ZnV3O7 (space group #62), neutral vacancy on the vanadium sublattice (v_V), V-rich conditions; r2SCAN+U; ΔE_f: 5.52 eV
BeGeAsP (space group Cc); a search for surface states (r2SCAN) (remark: may differ on a face or cut of like energy); calculated in-gap extent of unoccupied surface states below the bulk CBM: 0.42 eV; calculated intrusion of filled surface bands into the bulk gap: 0.00 eV; calculated total extent of surface states into the band gap: 0.42 eV